Calculated properties

Q: What does r2SCAN+rVV10 give for single-layer GeTe with the SnS-type structure (relaxed from a polar initial structure) (remark: not checked against measurements)?
A: The unit-cell length along the armchair direction is 4.426 Å, the a_zigzag is 4.176 Å, the separation of the two outermost atomic planes is 2.94 Å, the polar shift of the metal sublattice along the armchair direction is 0.343 Å, the 2D polarisation P∥ parallel to the layer is 387 pC/m and the effective charge per metal atom averaged over the polar displacement is 6.5 e.

Q: What does HSE06 give for the complex formed by an aluminum substitutional on silicon and a fluorine substitutional on oxygen in hafnium(IV) silicate (HfSiO4) (I41/amd) (charge +1, spin 1/2, about C1 symmetry, nucleus: O with 1 Si at 1.63 Å and 2 Hf at 2.11 to 2.32 Å, 2.79 Å from the atom with the most spin)?
A: The p-orbital spin population in the atom's PAW sphere is 0.031 electrons.

Task: estimate the r2SCAN result for S-doped Σ9 (114)[1-10] symmetric tilt grain boundary in bcc W (solute coverage of one atom per 0.85 nm²) (remark: not checked against measurements).
Answer: surface binding energy of the solute relative to a substitutional site in bulk W, negative for binding, for the site inherited from the cleaved boundary -5.68 eV

Q: What does PBEsol give for the (332) surface of titanium(III) nitride (TiN) (Fm-3m) (bulk-terminated steps on Ti-terminated (111) terraces, most stable edge termination in PBEsol at chemical potentials midway between the elemental limits, lowest-coordinated atom Ti (CN = 3), N excess of 0.67 per step period versus bulk plus terraces) (remark: not checked against measurements)?
A: The surface formation energy (chemical potentials midway between the pure elements' limits) is 3.62 J m-2.

Q: What does HISS give for the complex formed by a nitrogen substitutional on oxygen and hydrogen at an interstitial site in indium gallium zinc oxide (InGaZnO4) (P2/m) (ordered-cation cell, O site, neighbours 2 Ga + 2 Zn, d_avg = 2.03 Å, M = 1 μB (q = +3), M = 0 μB (q = +2), metastable at q = +2) (remark: one charge is never the lowest (negative U); the pair isn't bound at some charges; such values missed their lab check)?
A: The Franck–Condon energy EFC in final charge state +3, from the ground-state geometry of initial charge state +2 is 1.49 eV, the HR factor, q = +3, starting at the q = +2 geometry is 51, the ħω_eff, charge state q = +3, along the +3/+2 configuration coordinate is 26 meV, the Franck–Condon energy EFC in final charge state +2, from the ground-state geometry of initial charge state +3 is 1.66 eV, the HR factor, q = +2, starting at the q = +3 geometry is 44 and the ħω_eff, charge state q = +2, along the +3/+2 configuration coordinate is 35 meV.

Task: estimate the r2SCAN+rVV10 result for a bilayer of WSiGeN4 (N-Ge-N-W-N-Si-N from the bottom) on WSiGeN4 (N-Si-N-W-N-Ge-N from the bottom) sliding from AbBcBbA BaAcAaB to AbBcBbA CbBaBbC stacking (site letters run upward through the stack, cations lowercase and anions uppercase) (remark: not checked against measurements).
Answer: peak interlayer shear stress (out of AbBcBbA BaAcAaB stacking) 1152 MPa

Task: estimate the r2SCAN result for an O atom (bonded to 3 In and 1 Zn; 3.37 Å from the defect) at interstitial H (charge -1; as a hydroxyl; nearest metals Ga at 2.4 Å, In at 2.8 Å, Zn at 2.9 Å, Zn at 3.0 Å and Ga at 3.6 Å) in amorphous In-Ga-Zn oxide (In:Ga:Zn = 3:2:1) (remark: not checked against measurements; a learned potential made the glass; it may ionize in a larger cell; metals trap two of the electrons, and in HSE06 such forms are almost never as stable as charge +1; includes a lasting rearrangement of the glass; without the cell's charged background, about 0.2 eV higher per unit of positive charge; with the core hole its sign may differ).
Answer: O 1s BE shift (initial state only) vs. mean O BE of the defect-free film -0.08 eV and initial-state O 1s core-level shift (CLS) from the same atom's binding energy in the pristine structure 0.11 eV

Q: What does harmonic transition-state theory on RPBE//rev-vdW-DF2 give for Ir(Me-amd)(CO)2* → Ir(CH3NC(CH3)NCH2)(CO)2* + H* on Ir(111) with 6.2 CH3 nm⁻² preadsorbed (1.61 nm² cell, Me-amd: N,N'-dimethylacetamidinate) (remark: may be too fast, as any rise to the separated fragments isn't counted)?
A: The log10(reaction probability per collision from the gas) at 300 °C, site blocking by the layer ignored is -28.7.

Q: What does DD-PBE0 on HSE06 geometries give for the complex formed by a niobium substitutional on hafnium and nitrogen at an interstitial site in monoclinic hafnium(IV) oxide (charge -1, spin 1/2, about C1 symmetry, nucleus: Hf with 7 O at 2.02 to 2.28 Å, 3.28 Å from the atom with the most spin) (remark: this charge is never the stable one)?
A: The net spin within the atom's Voronoi cell is 0.000 electrons.

Task: estimate the r2SCAN result for a Zn atom (bonded to 4 O; 3.22 Å from the defect) at an O vacancy holding one H (charge -1; as H on metal; the missing O was bonded to 4 Zn; nearest metals Zn at 1.6 Å, Zn at 1.8 Å, Zn at 1.8 Å, Zn at 2.5 Å and Zn at 3.4 Å) in Ga-Zn-O in the amorphous phase (Ga:Zn at. ratio 1:5) (remark: such values missed their lab check; a learned potential made the glass; metals trap two of the electrons, and in HSE06 such forms are almost never as stable as charge +1).
Answer: ⁶⁷Zn C_Q -18.8 MHz and ηQ 0.35

Q: What does HSE06 give for the complex formed by a phosphorus substitutional on silicon and an oxygen self-interstitial in alpha-quartz silicon(IV) oxide (total magnetization (μB): 1 for q = 0, 0 for q = -1, metastable minimum for q = -1)?
A: The ΔQ in the one-dimensional configuration coordinate diagram (0/-1) is 3.11 amu^½ Å and the ΔR_max between charge states 0 and -1 is 0.43 Å.

Q: What does r2SCAN ΔSCF on r2SCAN+rVV10 geometries give for a Mo atom (in ClMoO2; bonded to 2 O and Cl, and to Co of the surface) of the adsorbed product of the step MoO2Cl2 → MoO2Cl* + Cl* on bare Co(0001) surface (coverage 1.19 × 10¹⁴ cm⁻²) (remark: its lab check passed, but had no case like this; its calibration, in a metal, may not carry over; the product may have lower forms; less sure for a transition metal in a compound)?
A: The binding energy of the Mo 3d5/2 photoemission line (zero at the Fermi level, calibrated using one measured line) is 229.28 eV.

Q: What does HSE06 on r2SCAN geometries give for an In atom (bonded to 6 O at 2.10 to 2.46 Å) in amorphous In-Ga oxide (In:Ga = 2:1) (defect-free, quenched sample 6) (remark: such values missed their lab check, which had only other elements; a learned potential made the glass)?
A: The ¹¹⁵In NQCC (C_Q) is 256 MHz.

Task: estimate the optB88-vdW//rev-vdW-DF2 result for the reaction Al(acac)I* → AlI* + acac* on Al/Cu-terminated θ-CuAl2(101) (acac: acetylacetonate) (remark: the same calculation in rev-vdW-DF2 missed its lab check).
Answer: activation energy from the adsorbed reactant 1.29 eV

Q: What does RPBE//rev-vdW-DF2 give for the splitting of surface-bound MoOBr2 into surface-bound MoBr2 and one oxygen adatom on the molybdenum/silicon-terminated (110) face of tetragonal MoSi2?
A: The activation energy from the adsorbed reactant is 0.82 eV.

Q: What does r2SCAN+rVV10 give for the etch step CCl4(g) → CCl3 (on 2 Mo) + Cl (on 2 Mo), where the CCl3 is held only through its Cl, with no bond from its C to the surface (CCl4 breaking its C-Cl bond) on clean (001)-oriented β-Mo2N slab (simulation cell with a 1.44 nm² cross-section parallel to the surface) (remark: not checked against measurements; a far lower form of the product probably exists; r2SCAN+rVV10's magnetism here may be an artefact; the surface is metastable, as it has a lower form)?
A: The energy of reaction, separated reactants to product is -3.26 eV.

Task: estimate the optB88-vdW//rev-vdW-DF2 result for Rh(acac)3* → Rh(acac)2* + acac* on Rh(100) (acac: acetylacetonate) (remark: the same calculation in rev-vdW-DF2 missed its lab check; DFT didn't follow the whole path).
Answer: activation energy from the adsorbed reactant 0.66 eV and ETS − E(gas-phase reactant) -2.26 eV

Task: estimate the r2SCAN result for a molybdenum substitutional on zinc in sphalerite (zinc monosulfide) (remark: the spin is unsure).
Answer: number of singly occupied orbitals in the +2 charge state 2, number of singly occupied orbitals in the -2 charge state 4, on-site magnetic moment of Mo in the +2 charge state, integrated over the PAW sphere 1.61 μ_B and on-site magnetic moment of Mo in the -2 charge state, integrated over the PAW sphere 3.02 μ_B

Task: estimate the HISS result for an osmium substitutional on germanium in rutile germanium(IV) oxide (total magnetic moment 3 μB for q = +1 and 2 μB for q = 0) (remark: the spin is unsure; such values missed their lab check).
Answer: Franck–Condon energy EFC in final charge state +1, from the ground-state geometry of initial charge state 0 0.78 eV, HR factor, q = +1, starting at the q = 0 geometry 11, ħω_eff, charge state q = +1, along the +1/0 configuration coordinate 62 meV, Franck–Condon energy EFC in final charge state 0, from the ground-state geometry of initial charge state +1 0.79 eV, HR factor, q = 0, starting at the q = +1 geometry 11 and ħω_eff, charge state q = 0, along the +1/0 configuration coordinate 62 meV

Task: estimate the ωB97X-D3(BJ) result for gaseous SiH2INHC(CH3)3.
Answer: magnitude of the dipole moment 2.64 D

Task: estimate the LAK on r2SCAN geometries result for an O atom (bonded to 1 In and 2 Ga; 3.42 Å from the defect) at interstitial H (charge -1; as H on metal; nearest metals In at 1.8 Å, Ga at 2.3 Å, Ga at 2.5 Å, In at 3.0 Å and In at 3.1 Å) in In-Ga-O in the amorphous phase (In:Ga at. ratio 1:2) (remark: such values missed their lab check; a learned potential made the glass; usually not the lowest form at this charge).
Answer: C_Q(¹⁷O) 5.64 MHz

Q: What does ωB97M-V with measured sublimation enthalpies and rev-vdW-DF2's formation energy of the solid give for the reaction 1/2 [Cu(iPr-amd)]2(g) + 2 [AlH(CH3)2]2(g) → CuAl(s) + Al(iPr-amd)(CH3)2(g) + 2 Al(CH3)3(g) + 2 H2(g) (iPr-amd: N,N'-diisopropylacetamidinate) (remark: this method missed its lab check)?
A: The enthalpy change of the reaction at 298 K is -1.27 eV.

Task: estimate the r2SCAN on HSE06 geometries result for substitutional lithium in diamond (carbon) (charge -2, spin 1/2, about C3v symmetry, nucleus: C with 3 C at 1.47 to 1.50 Å and 1 Li at 1.70 Å, 2.8 Å from the atom with the most spin, mean of 3 alike).
Answer: net spin within the atom's Voronoi cell 0.077 electrons

Q: What does r2SCAN ΔSCF give for a Ga atom (with a share of the trapped electrons; neighbours O at 1.99, 2.05, 2.06 and 2.18 Å; nearest metal Ga at 2.64 Å; 1.58 Å from the defect) at an O vacancy with one H 2.1 Å away (charge -1; as H on metal; the missing O was bonded to 2 Ga and 1 Zn; the metals nearest to the vacant site are Ga at 1.6 Å, Zn at 1.9 Å, Ga at 1.9 Å, Ga at 2.7 Å and Zn at 3.4 Å) in amorphous In-Ga-Zn-O (In:Ga:Zn = 2:1:1) (remark: not checked against measurements; a learned potential made the glass; it may ionize in a larger cell; metals trap two of the electrons, and in HSE06 such forms are almost never as stable as charge +1; without the cell's charged background, about 0.2 eV higher per unit of positive charge)?
A: The EB(Ga 2p) − ⟨EB(Ga 2p, defect-free film)⟩ is -0.23 eV.

Task: estimate the r2SCAN+rVV10 result for a lone Sc atom on free-standing graphene with a triangular tetravacancy (central C and its three neighbours missing) singly H-terminated at its 6 rim sites (at its final position after adsorption).
Answer: shortest Sc-H distance 2.27 Å

Task: estimate the rev-vdW-DF2 result for CH3 adsorbed on the Si-terminated NiSi2(111) surface pre-covered by 15.6 Ni nm⁻² (1.15 nm² of surface per periodic cell) (remark: this method missed its lab check on clean surfaces).
Answer: E_ads (negative if bound) -1.81 eV and coverage-induced change in adsorption energy from the clean surface (positive if weaker) 0.89 eV

Task: estimate the LAK on r2SCAN geometries result for InAlP2 (P-4m2) with Be on 3.12% of the In sites (3.4×10²⁰ cm⁻³) (ordered alloy, periodic array of neutral dopants, at the undoped r2SCAN lattice, no spin-orbit coupling) (remark: not checked against measurements).
Answer: EV(doped) − EV(undoped) with the host cores aligned 0.031 eV, spectral weight PKm(k) of the valence band edge state 98 %, Be-projected weight of the valence-band edge 0.4 %, ΔEC on doping (host-core aligned) 0.032 eV, spectral weight retained by the conduction band edge 99 % and CBM weight on Be 0.5 %

Task: estimate the r2SCAN result for a tungsten substitutional on zirconium in monoclinic zirconium(IV) oxide (remark: the spin is unsure).
Answer: number of singly occupied orbitals in the -4 charge state 0.0

Task: estimate the r2SCAN+rVV10 on rev-vdW-DF2 geometries result for an ordered monolayer of the phosphonic acid C12H24F3O3P (R-PO(OH)2 → RPO3H* + H*, R = 12,12,12-trifluorododecyl, H* on a surface anion) on unmodified GaN (10-10) surface (remark: this kind of calculation missed its lab check; at one density or more, protons moved, so the layer isn't quite the equation's product).
Answer: SAM packing density with the lowest energy per adsorbate (2.43 vs 3.04 vs 4.06) 3.04 molecules/nm²

Task: estimate the ωB97M-V/SMD//B3LYP-D4 with 12 explicit outer waters result for coordination of the H2PO4⁻ anion to [Mn(H2PO4)(H2O)5]⁺ in water to yield neutral [Mn(H2PO4)2(H2O)4] and release one H2O (ligand, in any protonation state: phosphate) (remark: this method missed its lab check; the method's mean absolute error on like measurements is 2.5 log units).
Answer: decadic logarithm of the complexation constant at 25 °C 0.6 and standard Gibbs free energy of reaction at 25 °C -3.2 kJ mol⁻¹

Q: What does LDA give for ZnO in the sodium chloride structure with Li occupying 8.33% of the cation positions and 4.17% of the O positions left vacant to balance the charge (σ = 0, single SQS configuration, Zn44Li4O46) (remark: not checked against measurements)?
A: The lattice constant a is 4.204 Å.

Task: estimate the BEEF-vdW on rev-vdW-DF2 geometries result for an ordered monolayer of the carboxylic acid C12H22O2 (R-COOH → RCOO* + ½ H2, R = undec-10-enyl) on clean aluminum (111) surface (molecular coverage 4.15 nm⁻², 2 per periodic cell) (remark: not checked against measurements).
Answer: φ (uncoated substrate) 4.27 eV